First-principles data

Ga₃Ir₄Y₂Zr (P4̄m2); r²SCAN; reflectance (450 nm) 51 %; reflectance (550 nm) 46 %; reflectance (633 nm) 47 %; reflectance (650 nm) 47 %
SrLaAu10 (Pmmm); r²SCAN; reflectance (450 nm) 46 %; reflectance (550 nm) 54 %; reflectance (633 nm) 65 %; reflectance (650 nm) 65 %
Pt2Cu2ZnGa2 (C2/m); r²SCAN; reflectance (450 nm) 50 %; reflectance (550 nm) 59 %; reflectance (633 nm) 61 %; reflectance (650 nm) 62 %
RhVZn (P4/nmm); r²SCAN; reflectance (450 nm) 60 %; reflectance (550 nm) 60 %; reflectance (633 nm) 63 %; reflectance (650 nm) 63 %
FeNb3S6 (P6322); r²SCAN; reflectance (450 nm) 39 %; reflectance (550 nm) 37 %; reflectance (633 nm) 33 %; reflectance (650 nm) 33 %
Ca₃Pd₂Sr₂ (C2/m); r²SCAN; reflectance (450 nm) 42 %; reflectance (550 nm) 62 %; reflectance (633 nm) 67 %; reflectance (650 nm) 68 %
Rh₅SiZr₂ (Pbam); r²SCAN; reflectance (450 nm) 53 %; reflectance (550 nm) 54 %; reflectance (633 nm) 54 %; reflectance (650 nm) 54 %
Ag₈GaIn₂ (C2/m); r²SCAN; reflectance (450 nm) 70 %; reflectance (550 nm) 75 %; reflectance (633 nm) 77 %; reflectance (650 nm) 77 %
Rh₂TaTi (P4/mmm); r²SCAN; reflectance (450 nm) 51 %; reflectance (550 nm) 55 %; reflectance (633 nm) 56 %; reflectance (650 nm) 57 %
LaPdAl4Ge2 (R-3m); r²SCAN; reflectance (450 nm) 51 %; reflectance (550 nm) 53 %; reflectance (633 nm) 53 %; reflectance (650 nm) 52 %
As₂Cu₂O₄Te₂Y (C2/m); r²SCAN; reflectance (450 nm) 34 %; reflectance (550 nm) 33 %; reflectance (633 nm) 27 %; reflectance (650 nm) 25 %
C₃Ta₂Ti₂ (C2/m); r²SCAN; reflectance (450 nm) 46 %; reflectance (550 nm) 50 %; reflectance (633 nm) 51 %; reflectance (650 nm) 51 %
AgAuLa₂ (P2₁/m); r²SCAN; reflectance (450 nm) 46 %; reflectance (550 nm) 59 %; reflectance (633 nm) 62 %; reflectance (650 nm) 63 %
GaLa₅Pd₂ (I4/mcm); r²SCAN; reflectance (450 nm) 52 %; reflectance (550 nm) 62 %; reflectance (633 nm) 63 %; reflectance (650 nm) 63 %
V2NiRh5 (I4/mmm); r²SCAN; reflectance (450 nm) 74 %; reflectance (550 nm) 75 %; reflectance (633 nm) 74 %; reflectance (650 nm) 73 %
BaCaMgZn (F4̄3m); r²SCAN; reflectance (450 nm) 53 %; reflectance (550 nm) 60 %; reflectance (633 nm) 59 %; reflectance (650 nm) 59 %
YAu2Al3 (C2/m); r²SCAN; reflectance (450 nm) 53 %; reflectance (550 nm) 51 %; reflectance (633 nm) 52 %; reflectance (650 nm) 53 %
As₄HfMgSc₂ (P2/m); r²SCAN; reflectance (450 nm) 40 %; reflectance (550 nm) 46 %; reflectance (633 nm) 45 %; reflectance (650 nm) 44 %
Pt5Cu (Cmmm); r²SCAN; reflectance (450 nm) 70 %; reflectance (550 nm) 74 %; reflectance (633 nm) 76 %; reflectance (650 nm) 76 %
Cu₂Sr₃Zn₄ (C2/m); r²SCAN; reflectance (450 nm) 59 %; reflectance (550 nm) 66 %; reflectance (633 nm) 67 %; reflectance (650 nm) 68 %
Ga₂IrLi₂RhTi₂ (P4̄m2); r²SCAN; reflectance (450 nm) 54 %; reflectance (550 nm) 56 %; reflectance (633 nm) 55 %; reflectance (650 nm) 55 %
Cd₂RhSr (Cmcm); r²SCAN; reflectance (450 nm) 59 %; reflectance (550 nm) 60 %; reflectance (633 nm) 63 %; reflectance (650 nm) 64 %
PtRu₃V₂ (I4₁/amd); r²SCAN; reflectance (450 nm) 67 %; reflectance (550 nm) 66 %; reflectance (633 nm) 67 %; reflectance (650 nm) 67 %
Pt₅TaZn₄ (P4/mmm); r²SCAN; reflectance (450 nm) 54 %; reflectance (550 nm) 61 %; reflectance (633 nm) 62 %; reflectance (650 nm) 62 %
AlNi₄Ti₃ (P4/mmm); r²SCAN; reflectance (450 nm) 49 %; reflectance (550 nm) 45 %; reflectance (633 nm) 41 %; reflectance (650 nm) 41 %
Ta3W (Immm); r²SCAN; reflectance (450 nm) 49 %; reflectance (550 nm) 48 %; reflectance (633 nm) 49 %; reflectance (650 nm) 50 %
CoCuMnZn (F4̄3m); r²SCAN; reflectance (450 nm) 39 %; reflectance (550 nm) 57 %; reflectance (633 nm) 59 %; reflectance (650 nm) 61 %
CGa₂Mn₆N (Fm3̄m); r²SCAN; reflectance (450 nm) 48 %; reflectance (550 nm) 53 %; reflectance (633 nm) 51 %; reflectance (650 nm) 50 %
Cu₄P₂Y (P4₂/mnm); r²SCAN; reflectance (450 nm) 51 %; reflectance (550 nm) 44 %; reflectance (633 nm) 41 %; reflectance (650 nm) 43 %
Ir₂LaRh₄ (I4/mmm); r²SCAN; reflectance (450 nm) 65 %; reflectance (550 nm) 63 %; reflectance (633 nm) 64 %; reflectance (650 nm) 65 %
Ag₂Au₄In₃ (C2/m); r²SCAN; reflectance (450 nm) 75 %; reflectance (550 nm) 76 %; reflectance (633 nm) 75 %; reflectance (650 nm) 75 %
Ti4GaSi7 (I-4m2); r²SCAN; reflectance (450 nm) 51 %; reflectance (550 nm) 53 %; reflectance (633 nm) 53 %; reflectance (650 nm) 53 %